Simulation summary

Task: estimate the r2SCAN+rVV10 result for BaGe2O5 [#64].
Answer: bulk modulus 122 GPa

Q: What does r2SCAN meta-GGA give for La2SbO2 [#139]?
A: The magnetic moment is 0.00 μB/atom.

Q: What does r2SCAN meta-GGA give for YNiAl2 [Cmcm]?
A: The mean energy of a set of vacancies is 2.22 eV.

Q: What does r2SCAN meta-GGA give for Mg15ZnB144N16 [R3m]?
A: The formation energy is -0.42 eV/atom.

Task: estimate the r2SCAN meta-GGA result for In2HgS4 [#227].
Answer: electronic permittivity by r2SCAN 7.70

Q: What does r2SCAN meta-GGA give for Zn2Hg3Cu10Pb5S20 [#5]?
A: The magnetic moment is 0.00 μB/atom.

Q: What does HSE06 hybrid DFT give for AgYTe2 [#113]?
A: The calculated least direct gap is 1.48 eV.

Task: estimate the r2SCAN+rVV10 result for HgCdSbCl [Pmma].
Answer: bulk modulus 23 GPa

Task: estimate the r2SCAN meta-GGA result for Al3Ca [#194].
Answer: volume 20.3 Å³/atom

Task: estimate the r2SCAN meta-GGA result for a hydrogen interstitial in Cu8Ni4Sr [#139].
Answer: binding energy of one added H atom 0.09 eV, volume that one added H atom takes up 4.8 Å³ and change of the cell's net moment with one H atom added 0.00 μB

Q: What does an optimally tuned hybrid (PBE-based, with a spin-orbit correction) give for Na2CuP [Cmcm]?
A: The calculated excess of the least direct gap over the band gap, by the optimally tuned hybrid is 0.17 eV.

Task: estimate the r2SCAN meta-GGA result for interstitial Cu in orthorhombic MgSiN2 [Pna21].
Answer: binding energy of one added Cu atom -6.43 eV, volume that one added Cu atom takes up 15.2 Å³ and change of the cell's net moment with one Cu atom added 1 μB

Q: What does r2SCAN meta-GGA give for Pd3S4 [#227]?
A: The density is 5.87 g/cm³, the energy above competing phases is 89 meV/atom, the cohesive energy is 3.77 eV/atom and the states at Fermi level is 0.28 per eV per atom.

Task: estimate the r2SCAN meta-GGA result for NbTi3Ge2C2 [#156].
Answer: density 6.23 g/cm³, energy above competing phases 19 meV/atom, cohesive energy 6.25 eV/atom and states at Fermi level 0.46 per eV per atom

Q: What does r2SCAN+rVV10 give for Cd2SeS [#33]?
A: The volume is 26.7 Å³/atom.

Task: estimate the r2SCAN meta-GGA result for HfScSi2 [#38].
Answer: mean energy of a set of vacancies 2.23 eV

Task: estimate the a search for hops corrected in HSE06 (with a learned potential, which alone relaxed some or all structures) result for double perovskite Ba2NiMoO6 [Fm-3m] (ion: O, by: vacancy, directions: 1).
Answer: migration barrier for O by vacancies along the easiest path, by HSE06 1.26 eV

Q: What does r2SCAN meta-GGA give for Mg2SnSiN4 [I-42m]?
A: The calculated band gap is 1.82 eV.

Q: What does HSE06+D3 give for K2GeSe3 [P-1]?
A: The calculated least direct gap is 2.85 eV, the calculated band gap with spin-orbit coupling is 2.64 eV, the density is 3.65 g/cm³ and the energy above competing phases is -7 meV/atom.
In the lab, it shows a density of 3.48 g/cm³ (triclinic, directly measured density).

Task: estimate the r2SCAN meta-GGA result for BiCsSiS4 [#14].
Answer: electronic permittivity by r2SCAN 4.92

Task: estimate the r2SCAN meta-GGA result for V2Zn2O7 [#2].
Answer: electronic permittivity by r2SCAN 4.62

Task: estimate the HSE06 hybrid DFT result for GaScO3 [#12].
Answer: calculated least direct gap 5.33 eV and calculated band gap with spin-orbit coupling 5.33 eV

Task: estimate the the study of a defect (r2SCAN, against HSE06's band edges) result for gold replacing zinc in B3 ZnO.
Answer: defect's formation energy in mid-gap, under the growth that favours it 2.84 eV

Task: estimate the band alignment (HSE06, as a correction to r2SCAN+rVV10) result for the (001) surface of Ba2MgTi3O9 [P4/mmm] (remark: a learned potential puts a cut that couldn't be used 0.29 J/m² lower; the crystal distorts in a learned potential).
Answer: limiting barrier from GaAs by HSE06 -0.42 eV, barrier for holes from GaAs by HSE06 at the most stable face 2.22 eV and barrier for electrons from GaAs by HSE06 at the most stable face -0.42 eV